Calculated properties

SrPb2Sn (P4/mmm)
functional: r²SCAN
width of the hyperbolic range of photon energy: 0.00 eV
chroma C*: 2
lightness L*: 93
redness a*: 0.00
yellowness b*: 1
least plasma energy over polarisations: 4.17 eV